SevenNet-0 (machine-learned potential) run on Sr2LaNbO6 (C2/m) finished: incompressibility = 118 GPa
optB88-vdW run on Cs2CaH2F2 (I4/mmm) finished: Debye temperature ΘD from the average sound velocity = 230.8 K
DFT (PBEsol) run on CaTlInBr2Cl2 (Cm) finished: mean atomic volume = 31.4 Å³/atom
r2SCAN meta-GGA run on MnNiPtAl (F-43m) (remark: without LO-TO splitting) finished: highest-frequency Γ mode without LO–TO splitting = 287 cm⁻¹
MACE-MPA-0 (machine-learned potential) run on Pb4HgS3Se2 (I4mm) finished: ΔHf = -0.45 eV per atom
HSE06 hybrid DFT run on β-wolfram, (001) biaxial strain, ε∥ = +1.5%, ε⊥ = 0 finished: lowest q = 0 optical phonon frequency ν_opt (minus sign if imaginary) = 92.66 cm⁻¹
HSE06 hybrid DFT run on BeHF (I212121), -1% biaxial strain in the (100) plane finished: calculated minimum vertical band gap = 7.950 eV
HSE06 hybrid DFT run on Ga4BAs5 (I-4m2), +1% uniaxial deformation along [100] finished: c-axis length = 27.83 Å, ρ = 5.250 g/cc, mean NN distance = 2.369 Å, shortest bond length from B to its first coordination sphere = 2.229 Å, distance from boron to the furthest atom in its first coordination sphere = 2.245 Å, strain averaged over the two transverse directions = -0.204 %